Simulation summary

HfF4(100) + 1 HfF4 unit, reaction Hf* + F* + Zn(C2H5)2(g) → Hf(C2H5)* + ZnF(C2H5)(g) at the added Hf atom (originally bonded to 6 F), periodic surface cell, 1.52 nm² in area by HSE06-D3(BJ)//r2SCAN+rVV10 (remark: not checked against measurements) -> energy change on ligand uptake 1.01 eV
fluorinated α-Al2O3(0001), θ(F) = 10.2 nm⁻², reaction Al* + F* + Sn(acac)2(g) → Al(acac)* + SnF(acac)(g) at a top Al atom (originally bonded to 3 F and 3 O), restructured surface, 1.37 nm² supercell by rev-vdW-DF2//r2SCAN+rVV10 (remark: not checked against measurements; the starting site has a lower form; the surface has many rebuilt forms, and lower ones may exist) -> energy change on ligand uptake -1.72 eV